| Compound | Space group | System | Method | Remark | Result |
|---|---|---|---|---|---|
| tetragonal InZrY₂O | P4/mmm | - | MACE-MPA-0 (machine-learned potential) | - | lowest optical phonon frequency at Γ (imaginary shown as negative) 95.49 cm^-1 |
| rhombohedral CsClF₆ | R-3 | biaxial ε_∥ = +0.8%, (0001) plane | r²SCAN | - | lowest optical phonon frequency at Γ (imaginary shown as negative) 59.26 cm^-1; mean electronic dielectric constant ε_∞ 2.396; zero-frequency electronic refractive index (directional average) 1.548; refractive index difference n_e − n_o 0.019 |
| tetragonal Sn₄AgCo | P4/mmm | - | GGA-PBEsol | - | lowest optical phonon frequency at Γ (imaginary shown as negative) 56.26 cm^-1 |
| triclinic KGe₂H₃O₅ | P1 | - | MACE-MPA-0 (machine-learned potential) | - | lowest optical phonon frequency at Γ (imaginary shown as negative) 66.22 cm^-1 |
| orthorhombic AgI | Cmme | - | HSE06+D3(BJ) | - | lowest optical phonon frequency at Γ (imaginary shown as negative) -37.04 cm^-1 |
| orthorhombic Ni₅Hf | Cmmm | - | HSE | - | lowest optical phonon frequency at Γ (imaginary shown as negative) 123.7 cm^-1 |
| tetragonal Al₂ZnSe₄ | P-42m | under uniaxial strain of +1.5% in the [110] direction, other dimensions fixed | GGA-PBEsol | - | lowest optical phonon frequency at Γ (imaginary shown as negative) 77.50 cm^-1; mean electronic dielectric constant ε_∞ 6.616; zero-frequency electronic refractive index (directional average) 2.572 |
| La6Sb3Se2S | C2/m | -1.5% uniaxial strain along [010] | GGA-PBEsol | - | lowest optical phonon frequency at Γ (imaginary shown as negative) 57.88 cm^-1 |
| fluorite-type NiSi₂ | - | - | GFN1-xTB (tight binding) | - | lowest optical phonon frequency at Γ (imaginary shown as negative) 174.8 cm^-1 |
| cubic CrMoV₂ | F-43m | biaxial ε_∥ = +1.5%, (001) plane | HSE | - | lowest optical phonon frequency at Γ (imaginary shown as negative) 239.6 cm^-1 |
| rhombohedral Bi₂Pt₂Pd | R-3m | biaxial ε_∥ = +2%, (0001) plane | r²SCAN | - | lowest optical phonon frequency at Γ (imaginary shown as negative) 68.53 cm^-1 |
| CrVO4-type AlPO₄ | - | - | r²SCAN | - | lowest optical phonon frequency at Γ (imaginary shown as negative) 229.1 cm^-1; direction-averaged lattice contribution to the thermal conductivity at 300 K 18.17 W m-1 K-1; Tr(κ_L)/3 at 300 K with zero isotopic mass variance 18.19 W m-1 K-1 |
| rhombohedral CdPb₄STe₄ | R-3m | under uniaxial strain of +3% in the [1-100] direction, other dimensions fixed | HSE | - | lowest optical phonon frequency at Γ (imaginary shown as negative) -34.00 cm^-1 |
| tetragonal PtTa | P4/nmm | under biaxial strain of +3% in the (100) plane, other dimensions fixed | HSE | - | lowest optical phonon frequency at Γ (imaginary shown as negative) 100.2 cm^-1 |
| SnSTe | I212121 | -3% uniaxial strain along [100], other dimensions held | GGA-PBEsol | - | lowest optical phonon frequency at Γ (imaginary shown as negative) -32.94 cm^-1 |
| trigonal Zn₅CaAs₄ | P-3m1 | - | GGA-PBEsol | - | lowest optical phonon frequency at Γ (imaginary shown as negative) 27.85 cm^-1 |
| orthorhombic CoYLa | Immm | uniaxial strain ε = +1.6% along [100] | GGA-PBEsol | - | lowest optical phonon frequency at Γ (imaginary shown as negative) 55.32 cm^-1 |
| trigonal CdMgSTe | P3m1 | uniaxial strain ε = +1% along [0001] | PBEsol+D3(BJ) | - | lowest optical phonon frequency at Γ (imaginary shown as negative) 34.39 cm^-1 |
| rhombohedral Mo₂Ti₃ | R-3m | - | SevenNet-0 (machine-learned potential) | - | lowest optical phonon frequency at Γ (imaginary shown as negative) 81.73 cm^-1 |
| orthorhombic SiS | Cmc2₁ | biaxial ε_∥ = +2%, (010) plane | rVV10 | - | lowest optical phonon frequency at Γ (imaginary shown as negative) 20.65 cm^-1 |
| BrF5 | Cmc21 | - | LDA | - | lowest optical phonon frequency at Γ (imaginary shown as negative) -49.48 cm^-1 |
| cubic InZnIrZr | F-43m | under uniaxial strain of +2% in the [110] direction, other dimensions fixed | GGA-PBEsol | - | lowest optical phonon frequency at Γ (imaginary shown as negative) 88.15 cm^-1 |
| cubic V₃Si | - | uniaxial strain ε = -1% along [110] | HSE | - | lowest optical phonon frequency at Γ (imaginary shown as negative) -97.71 cm^-1 |
| SrYAu2Zn2 | P-3m1 | - | GGA-PBEsol | - | lowest optical phonon frequency at Γ (imaginary shown as negative) 62.06 cm^-1; phonon-induced electrical resistivity parallel to the basal plane at 300 K 19.44 μΩ cm; ρ_ph(300 K) along c 74.04 μΩ cm; λ_ep 0.439; electron MFP at 300 K 5.822 nm |
| lonsdaleite Ge | - | under biaxial strain of +2.4% in the (11-20) plane, other dimensions fixed | AM05 | - | lowest optical phonon frequency at Γ (imaginary shown as negative) 56.96 cm^-1 |
| orthorhombic ZnNa₂KH₅ | Immm | - | PET-OMat-S (machine-learned potential) | - | lowest optical phonon frequency at Γ (imaginary shown as negative) 86.73 cm^-1 |
| trigonal ZnCd₅S₄Te₂ | P3m1 | - | Stillinger-Weber (force field) | - | lowest optical phonon frequency at Γ (imaginary shown as negative) 33.99 cm^-1 |
| monoclinic Zr₂Te₃SeCl₄ | Cm | [100], [010] shear strain component = +4.5% | r²SCAN | - | lowest optical phonon frequency at Γ (imaginary shown as negative) 53.91 cm^-1 |
| TiPtS2Se2 | P-3m1 | - | BEEF-vdW | doubtful: it relaxed to a cell whose proportions differ from the given one's by over 8% | lowest optical phonon frequency at Γ (imaginary shown as negative) 14.17 cm^-1 |
| monoclinic In₄Se₅S | Pm | at the lattice parameters of Sc₄Se₅S | GGA-PBEsol | - | lowest optical phonon frequency at Γ (imaginary shown as negative) 34.86 cm^-1 |
| BaIrRhO6 | P312 | +1% uniaxial strain along [0001], other dimensions held | SevenNet-0 (machine-learned potential) | - | lowest optical phonon frequency at Γ (imaginary shown as negative) 79.49 cm^-1 |
| tetragonal MgBaO₂ | P4/nmm | - | MACE-MPA-0 (machine-learned potential) | - | lowest optical phonon frequency at Γ (imaginary shown as negative) 75.73 cm^-1 |